DFT results

According to HSE06 on r2SCAN+rVV10 geometries, CuInP$_{2}$Se$_{6}$ monolayer, CuInP$_{2}$S$_{6}$ structure type (+2% in-plane biaxial strain, relaxation started from the polar phase, upward polarization) (remark: not checked against measurements) has a valence-band maximum (VBM) at K vs. vacuum above the slab of -6.144 eV and an E$_{CBM}$ at Γ w.r.t. the vacuum above the top surface of -4.289 eV.

At the rev-vdW-DF2 with spin-orbit coupling level, an antiparallel bilayer of MgBr2 on HfSe2 in AbC BaC stacking (sites lettered from the bottom, anions in capitals, strained to a common lattice) (remark: not checked against measurements) shows a zone-center VBM energy with the top-side vacuum level set to zero of -5.480 eV, a layer 1 character of the valence-band maximum (bottom layer = 1) of 100 %, a layer 2 character of the valence-band maximum (bottom layer = 1) of 0.00 %, an energy of the conduction band bottom at M with the top-side vacuum level set to zero of -5.059 eV, a layer 1 character of the conduction-band minimum (bottom layer = 1) of 100 % and a layer 2 character of the conduction-band minimum (bottom layer = 1) of 0.00 %.

At the optB86b-vdW level, a ZrSSe (S-Zr-Se from the bottom) on HfSe$_{2}$ bilayer with both layers on AbC sites (atomic planes listed from the bottom, A/B/C for anions, layers strained to share one in-plane unit cell) (remark: not checked against measurements) shows a valence band maximum with respect to the top-surface vacuum level of -5.649 eV and an E$_{C}$ − E$_{vac}$,top of -5.348 eV.

According to rev-vdW-DF2, a bilayer of α-In2Se3-type Al2Se3 (fourfold side down) on α-In2Se3-type Al2Se3 (fourfold side up) in AcBbA BcCaB stacking (sites lettered from the bottom, anions in capitals) (remark: not checked against measurements) has a valence band maximum with respect to the top-surface vacuum level of -6.629 eV and an E$_{C}$ − E$_{vac}$,top of -5.102 eV.